According to r2SCAN on r2SCAN+rVV10 geometries, a surface Si atom (bonded to 3 O, and to Si of the adsorbate; 3.4 Å below the adsorbate-free surface's top heavy atom) beside reacted SiH2 (inserted into a surface Si-O bond) on a-SiO<sub>2</sub> functionalized with OH at 4.1 groups/nm² (adsorbed at a surface density of 0.69 × 10¹⁴ per cm²) (remark: one small patch, and a learned potential made the glass; the surface is metastable, as it has a lower form; other products may be lower) has a ground-state Bader charge of Si of 2.38 e and a net Bader charge of the core-ionized silicon atom, core-hole charge included of 2.18 e. At the r2SCAN on r2SCAN+rVV10 geometries level, a surface Si atom (bonded to 3 Si, and to O of the adsorbate; level with the adsorbate-free surface's top heavy atom) beside reacted 2,2,6,6-tetramethyl-3,5-heptanedione (enol) (turned into C11H21O2 (with H from the slab, on Si)) on H-terminated Si(100)-(2×1) (one H per dimer atom) (adsorbed at a surface density of 0.42 × 10¹⁴ per cm²) (remark: other products may be lower) shows a ground-state Bader charge of Si of 0.87 e and a net Bader charge of the core-ionized silicon atom, core-hole charge included of -0.25 e.